MgGa2S2Te2 (C2, #5)
functional: r²SCAN
avg. NN distance at the Mg site (4 neighbors): 2.655 angstrom

ordered Mg0.5Zn0.5Se0.75Te0.25 (Cm, #8)
functional: r²SCAN
avg. NN distance at the Mg site (4 neighbors): 2.595 angstrom

ordered Mg0.25Zn0.75Te0.25Se0.75 (Pm, #6)
functional: HSE
avg. NN distance at the Mg site (4 neighbors): 2.610 angstrom

Mg2Zn3O5 (Cm)
functional: HSE
avg. NN distance at the Mg site (4 neighbors): 1.967 angstrom

Ag2MgGeSe2Te2 (C2, #5)
functional: r²SCAN
avg. NN distance at the Mg site (4 neighbors): 2.730 angstrom

ordered Ca2Pd2Mg0.5Zn0.5 (C2/m, #12)
functional: r²SCAN
avg. NN distance at the Mg site (4 neighbors): 2.658 angstrom

Ag2MgSnS3Se (Cm, #8)
functional: r²SCAN
avg. NN distance at the Mg site (4 neighbors): 2.503 angstrom

Mg2SiGe2 (Cm, #8)
functional: GGA-PBEsol
avg. NN distance at the Mg site (4 neighbors): 2.794 angstrom

SnPbMg2SeTe3 (Pm, #6)
functional: HSE
avg. NN distance at the Mg site (4 neighbors): 2.738 angstrom

Cu2MgSnSSe3 (Cm, #8)
functional: r²SCAN
avg. NN distance at the Mg site (4 neighbors): 2.552 angstrom

Li2MgGeS2Se2 (C2)
functional: r²SCAN
avg. NN distance at the Mg site (4 neighbors): 2.540 angstrom

Ag2MgSiS3Se (Cm, #8)
functional: HSE
avg. NN distance at the Mg site (4 neighbors): 2.518 angstrom

Mg3Al3Sb3SO2 (Cm, #8)
functional: r²SCAN
avg. NN distance at the Mg site (4 neighbors): 2.505 angstrom

ordered Mg0.25Zn0.5Cd0.25Te (Pm, #6)
functional: HSE
avg. NN distance at the Mg site (4 neighbors): 2.787 angstrom

Cu2MgSiS3Te (Cm, #8)
functional: r²SCAN
avg. NN distance at the Mg site (4 neighbors): 2.556 angstrom

Mg3SSeTe (Cm)
functional: r²SCAN
avg. NN distance at the Mg site (4 neighbors): 2.611 angstrom